Calculated properties

Within r2SCAN+rVV10, pyrochlore lead pyrotantalate is found to have a volume per atom of 13.9 Å³/atom. Within r²SCAN, C4NaY7 (space group P-6m2, hexagonal) is found to have a Wulff-averaged surface energy of 0.67 J/m^2, a percentage of total facet area from the dominant form in the equilibrium morphology of 57 %, a flatness of the Wulff construction of 2.76, a particle elongation (Gibbs–Wulff construction) of 1, a particle sphericity from the Wulff construction of 0.76 and a ΔE_f (5 nm particle) of -0.181 eV/atom. Within r²SCAN, N8Re2Zn5 (space group I-4m2, tetragonal) is found to have a volume per atom of 12.7 Å³/atom. Within r²SCAN, the (001) surface of Nb2N3 (space group P42/nmc) is found to have an E_vac − E_F of 5.27 eV. LaMoO5 (space group P-1, triclinic) was studied in r²SCAN, where its volume per atom equals 13.2 Å³/atom. Within PBEsol, Ba5F2Nb14O23Sc2 (space group I4/mmm, tetragonal) is found to have a heat of formation of -2.67 eV/atom. Within HSE06, Bi2Al4O9 (space group Pbam) is found to have a calculated minimum direct band gap of 4.10 eV and a calculated electronic band gap E_g with SOC included of 3.92 eV. Within r²SCAN, the (151) surface of TiTaB3 (space group Cmcm) is found to have an E_vac − E_F of 4.05 eV. the Ga2N4SnZn(010) surface (space group Pmn21, orthorhombic) was studied in r²SCAN, where its surface energy per unit area equals 1.74 J/m^2. Within HSE06, H2O4ScTl (space group Pm, monoclinic) is found to have a calculated minimum direct band gap of 3.31 eV. Within r²SCAN, the (01-12) surface of W6TeBr3Cl7 (space group R32) is found to have a r2SCAN E_ads(H2, molecular) of -0.47 eV. Within PBEsol, the CuLaSb2(111) surface (space group P4/nmm, tetragonal) is found to have an E_vac − E_F of 3.77 eV. Within r²SCAN, the (101) surface of PdSe (space group P42/mmc) is found to have a surface energy per unit area of 0.56 J/m^2. CuSbSr (space group P63/mmc, hexagonal) was studied in r²SCAN, where its heat of formation equals -0.83 eV/atom. Ba6PbCo2W3O18 (space group P-3m1) was studied in r²SCAN, where its bulk modulus B_0 equals 117 GPa. In2AlAs3 (space group Pmn21) was studied in r2SCAN+rVV10, where its bulk modulus B_0 equals 65 GPa.